Computed values

[GGA-PBEsol] NaKNb2O6 (R3, No. 146): formation energy from the elements = -2.6 eV/atom
[PET-OMat-S (machine-learned potential)] Mn3Fe3Ga2 (C2/m, No. 12): formation energy from the elements = -0.1 eV/atom
[r²SCAN] NaPb (Pm-3m, No. 221): formation energy from the elements = -0.2 eV/atom [experiment: NaPb (I41/acd): formation enthalpy = -45.9 kJ/mol (298 K)]
[optB88-vdW] zinc tin nitride (R-3m, No. 166): formation energy from the elements = 0.0 eV/atom
[GGA-PBEsol] Ta2NbMoP4 (P3m1, No. 156): formation energy from the elements = -1.0 eV/atom
[r2SCAN+rVV10] Pb9Si (R3m) (remark: doubtful: it includes the strain energy of another functional's geometry): formation energy from the elements = 0.3 eV/atom
[PBE+U] Cu2Fe2Nb2O9 (P-3c1, No. 165): formation energy from the elements = -2.0 eV/atom
[GGA-PBE] AgAlSSe (R3m): formation energy from the elements = -0.6 eV/atom
[MACE-MPA-0 (machine-learned potential)] GeScInSe4 (I-4m2): formation energy from the elements = -0.8 eV/atom
[PET-MAD-S 1.6 (machine-learned potential)] TaSiC2 (P63mc): formation energy from the elements = -0.1 eV/atom
[MACE-MPA-0 (machine-learned potential)] TiAl3O6 (R3, No. 146): formation energy from the elements = -3.1 eV/atom
[WC] Al6P5As (Pm) (remark: doubtful: it includes the strain energy of another functional's geometry): formation energy from the elements = -0.6 eV/atom
[TPSS] AuBe (Pm-3m, No. 221): formation energy from the elements = -0.1 eV/atom
[GGA-PBE] Pt3Zn3In2 (Pmm2, No. 25): formation energy from the elements = -0.3 eV/atom
[PET-OMat-S (machine-learned potential)] Tl4As3 (R-3m, No. 166): formation energy from the elements = 0.2 eV/atom
[DFT-LDA] cubic perovskite calcium metastannate (Pm-3m, No. 221): formation energy from the elements = -2.4 eV/atom
[BLYP] In5AlP6 (Cm, No. 8): formation energy from the elements = -0.4 eV/atom
[DFT-LDA] ordered AlAs0.75Sb0.25 (Pmm2, No. 25): formation energy from the elements = -0.4 eV/atom
[MACE-MPA-0 (machine-learned potential)] K5AuSb2 (R-3m, No. 166): formation energy from the elements = -0.5 eV/atom
[GGA-PBEsol] Pd2ScHg (Fm-3m) (remark: doubtful: it includes the strain energy of another functional's geometry): formation energy from the elements = -0.7 eV/atom
[GGA-PBE] Ti3Cr2Fe2B3 (R-3m, No. 166): formation energy from the elements = 0.1 eV/atom
[MACE-MPA-0 (machine-learned potential)] KScTi2O6 (I-42m, No. 121): formation energy from the elements = -3.0 eV/atom
[GGA-PBE] BNbC2 (P6_3mc, No. 186): formation energy from the elements = 0.5 eV/atom
[SCAN] ScCo3C (Pm-3m) (remark: doubtful: it includes the strain energy of another functional's geometry): formation energy from the elements = -0.2 eV/atom